Simulation summary

- HfSi7 (Fm-3m): HSE06 bulk modulus 109 GPa
- SrBa2S3 (Immm): PET-OMAD-S (machine-learned potential) bulk modulus 47 GPa